Calculated properties

- rutile TiO₂ with 1 Ti replaced by Zr in a supercell of 8 formula units, (101) film coherently strained to IrO₂, space group P1̄, ideal rutile axes: PBEsol on r²SCAN+rVV10 geometries (remark: this method missed its lab check; for one orientation of the dopants) ion-clamped dielectric constant in the a direction 7.16, high-frequency relative permittivity ε∞ in the b direction 6.88, ε∞ (E ∥ c) 8.17
- Ruddlesden-Popper Sr₂TiO₄ with Sr-site Ba substitution (x = 2/4 per formula unit), lowest arrangement found, stress-free, space group Pmma, the ideal Ruddlesden-Popper cell's axes a ≤ b: LDA (remark: the same calculation in PBEsol on the r2SCAN+rVV10 structure missed its lab check) ion-clamped dielectric constant in the a direction 5.21, high-frequency relative permittivity ε∞ in the b direction 5.21, ε∞ (E ∥ c) 4.92
- (Al, F) co-doped rutile TiO₂ with 1 Al replacing Ti and 1 F replacing O in 8 formula units, (110) epilayer, -2% biaxial strain, most stable atomic arrangement identified, sp. gr. Cm, ideal rutile crystal axes chosen so that a ≤ b: GGA-PBEsol (remark: the same calculation in PBEsol on the r2SCAN+rVV10 structure missed its lab check) ion-clamped dielectric constant in the a direction 6.06, high-frequency relative permittivity ε∞ in the b direction 6.06, ε∞ (E ∥ c) 7.09
- rutile TiO₂/GeO₂ (101) superlattice, alternating 1 and 1 cation planes, zero stress, space group P21/c, ideal rutile axes: GGA-PBEsol (remark: the same calculation in PBEsol on the r2SCAN+rVV10 structure missed its lab check) ion-clamped dielectric constant in the a direction 5.91, high-frequency relative permittivity ε∞ in the b direction 5.92, ε∞ (E ∥ c) 6.75
- rutile TiO₂ with 1 Ti replaced by Sn in a supercell of 8 formula units, coherent (101) epitaxy on SnO₂, film symmetry P1, in the basis of the undistorted rutile cell: PBEsol on r²SCAN+rVV10 geometries (remark: this method missed its lab check; for one orientation of the dopants) ion-clamped dielectric constant in the a direction 6.16, high-frequency relative permittivity ε∞ in the b direction 6.12, ε∞ (E ∥ c) 7.78
- RP-phase Ca₂ZrO₄, Pbca film, 0% equibiaxial strain in the (001) film plane, a ≤ b in the ideal Ruddlesden-Popper cell setting: GGA-PBEsol (remark: the same calculation in PBEsol on the r2SCAN+rVV10 structure missed its lab check) ion-clamped dielectric constant in the a direction 4.21, high-frequency relative permittivity ε∞ in the b direction 4.21, ε∞ (E ∥ c) 4.09
- La/N co-doped CaTiO₃ perovskite (1 La replacing Ca and 1 N replacing O per 8 f.u.), most stable configuration found, fully relaxed, P1 symmetry, pseudocubic a ≤ b ≤ c: GGA-PBEsol (remark: the same calculation in PBEsol on the r2SCAN+rVV10 structure missed its lab check) ion-clamped dielectric constant in the a direction 6.32, high-frequency relative permittivity ε∞ in the b direction 6.31, ε∞ (E ∥ c) 6.66
- anatase TiO2 with 1 Dy for Ti and 1 F for O in 8 formula units, lowest arrangement found, stress-free, space group Cm, the ideal anatase cell's axes a ≤ b: LDA (remark: the same calculation in PBEsol on the r2SCAN+rVV10 structure missed its lab check; the anatase cell is probably only metastable) ion-clamped dielectric constant in the a direction 5.78, high-frequency relative permittivity ε∞ in the b direction 6.27, ε∞ (E ∥ c) 5.68
- rutile-structured TiO₂ with 2 yttrium substituted for titanium and 1 missing oxygen atom per 8 formula units, film orientation: (101), in-plane lattice: clamped to RuO₂, space group: P1, configuration: lowest in energy found, axes: ideal rutile cell: GGA-PBEsol (remark: the same calculation in PBEsol on the r2SCAN+rVV10 structure missed its lab check; the rutile cell is partly reconstructed) ion-clamped dielectric constant in the a direction 5.70, high-frequency relative permittivity ε∞ in the b direction 5.63, ε∞ (E ∥ c) 6.05
- perovskite modification of BaTiO₃, biaxially strained (111) film, ε = -2%, space group R3m, pseudo-cubic frame with a ≤ b ≤ c: PBEsol on r²SCAN+rVV10 geometries (remark: this method missed its lab check) ion-clamped dielectric constant in the a direction 6.16, high-frequency relative permittivity ε∞ in the b direction 6.16, ε∞ (E ∥ c) 6.18
- perovskite LaAlO3, (001) film at +3% biaxial strain, space group Imma, pseudocubic axes a ≤ b: r²SCAN+rVV10 (remark: not checked against measurements; from finite fields, so perhaps 2-3% low) ion-clamped dielectric constant in the a direction 4.43, high-frequency relative permittivity ε∞ in the b direction 4.42, ε∞ (E ∥ c) 4.29
- rutile TiO2 with 1 Be for Ti and 1 interstitial Be in 16 formula units, lowest arrangement found, stress-free, space group C2/m, the ideal rutile cell's axes a ≤ b: LDA (remark: the same calculation in PBEsol on the r2SCAN+rVV10 structure missed its lab check; the rutile cell is partly reconstructed; the rutile cell can't hold a distortion that may lower it) ion-clamped dielectric constant in the a direction 6.75, high-frequency relative permittivity ε∞ in the b direction 7.00, ε∞ (E ∥ c) 7.93